Q: What does DFT-r2SCAN give for a (101)-oriented Cu2Ga2SeS3 surface (space group C2, No. 5)?
A: The surface energy per unit area is 0.6 J m⁻².

Task: estimate the r2SCAN+rVV10 result for the (123) surface of Cd2SiS4 (space group I-4).
Answer: surface energy per unit area 0.7 J m⁻²

Q: What does DFT-r2SCAN give for a (10-10)-oriented TiVGeC surface (space group P-3m1, No. 164)?
A: The surface energy per unit area is 1.8 J m⁻².

Q: What does DFT-r2SCAN give for the (0001) surface of thulium iron carbide Tm2Fe17C3 (space group R-3m, No. 166)?
A: The surface energy per unit area is 2.2 J m⁻².

Q: What does DFT-r2SCAN give for the (110) surface of Ca-Pd-In compound Ca2Pd2In (space group C2/c, No. 15)?
A: The surface energy per unit area is 0.9 J m⁻².

Q: What does DFT-r2SCAN give for the (10-13) surface of barium silver arsenide BaAgAs (space group P63/mmc, No. 194)?
A: The surface energy per unit area is 0.7 J m⁻².

Task: estimate the DFT-r2SCAN result for the (11-21) surface of hafnium germanide HfGe2 (space group P6222, No. 180).
Answer: surface energy per unit area 1.4 J m⁻²

Q: What does DFT-r2SCAN give for the (110) surface of Li-Cu-Sn compound Li2CuSn (space group F-43m, No. 216)?
A: The surface energy per unit area is 0.8 J m⁻².

Task: estimate the DFT-r2SCAN result for the (010) surface of Zr-Cu compound Zr5Cu6 (space group Cmmm, No. 65).
Answer: surface energy per unit area 1.6 J m⁻²

Task: estimate the DFT-r2SCAN result for a (201)-oriented trirutile ZnSb2O6 surface.
Answer: surface energy per unit area 1.4 J m⁻²

Q: What does DFT-r2SCAN give for a (102)-oriented KBrO4 surface (space group Pnma, No. 62)?
A: The surface energy per unit area is 0.3 J m⁻².

Task: estimate the DFT-r2SCAN result for the (11-20) surface of Sr2Rh12Bi7 (space group P-6).
Answer: surface energy per unit area 1.0 J m⁻²

Q: What does r2SCAN+rVV10 give for a (11-1)-oriented SbB3O6 surface (space group C2, No. 5)?
A: The surface energy per unit area is 0.9 J m⁻².

Q: What does DFT-r2SCAN give for the (112) surface of Fe8Ga2Ge (space group C2/m)?
A: The surface energy per unit area is 1.8 J m⁻².

Q: What does DFT-r2SCAN give for the (12-1) surface of lanthanum yttrium scandium oxide LaY3Sc4O12 (space group Pm, No. 6)?
A: The surface energy per unit area is 1.3 J m⁻².

Q: What does DFT-r2SCAN give for the (110) surface of Ta2Pt3Se8 (space group Pbam)?
A: The surface energy per unit area is 0.2 J m⁻².

Q: What does DFT-r2SCAN give for the (001) surface of yttrium zirconium nitride YZr2N2 (space group Immm, No. 71)?
A: The surface energy per unit area is 1.7 J m⁻².

Task: estimate the DFT-r2SCAN result for the (21-31) surface of Ti2SnO6 (space group P-31m).
Answer: surface energy per unit area 1.1 J m⁻²

Task: estimate the DFT-r2SCAN result for a (001)-oriented tetragonal SrHfO3 surface.
Answer: surface energy per unit area 1.3 J m⁻²

Q: What does r2SCAN+rVV10 give for a (201)-oriented Y4AsTe3 surface (space group Cmmm, No. 65)?
A: The surface energy per unit area is 0.6 J m⁻².

Task: estimate the DFT-r2SCAN result for the (0001) surface of yttrium iridium oxide Y6IrO12 (space group R-3, No. 148).
Answer: surface energy per unit area 0.9 J m⁻²

Q: What does DFT-r2SCAN give for the (20-1) surface of aluminum tin oxide Al4SnO8 (space group C2/m, No. 12)?
A: The surface energy per unit area is 1.0 J m⁻².

Q: What does DFT-r2SCAN give for the (10-10) surface of wurtzite MgSe (space group P63mc)?
A: The surface energy per unit area is 0.5 J m⁻².

Task: estimate the DFT-r2SCAN result for a (114)-oriented scheelite-type BaMoO4 surface (space group I41/a, No. 88).
Answer: surface energy per unit area 0.5 J m⁻²

Task: estimate the DFT-r2SCAN result for the (010) surface of Ni-Cu compound NiCu3 (space group Cmmm, No. 65).
Answer: surface energy per unit area 1.7 J m⁻²

Task: estimate the DFT-r2SCAN result for the (10-10) surface of silver subfluoride (Ag2F).
Answer: surface energy per unit area 0.7 J m⁻²

Q: What does DFT-r2SCAN give for a (041)-oriented CrB-type TaB surface?
A: The surface energy per unit area is 3.6 J m⁻².

Task: estimate the DFT-r2SCAN result for the (011) surface of barium ruthenium oxide Ba2Ru7O18 (space group P-1, No. 2).
Answer: surface energy per unit area 1.0 J m⁻²

Task: estimate the DFT-r2SCAN result for the (211) surface of gadolinium vanadium oxide GdV2O4 (space group I41/amd, No. 141).
Answer: surface energy per unit area 1.4 J m⁻²

Q: What does DFT-r2SCAN give for the (10-11) surface of strontium iron oxide Sr4FeO6 (space group R-3c, No. 167)?
A: The surface energy per unit area is 0.9 J m⁻².

Q: What does DFT-r2SCAN give for the (110) surface of niobium silicide Nb5Si4 (space group P41212, No. 92)?
A: The surface energy per unit area is 1.7 J m⁻².

Q: What does DFT-r2SCAN give for a (101)-oriented BaAg2GeS4 surface (space group I-42m, No. 121)?
A: The surface energy per unit area is 0.5 J m⁻².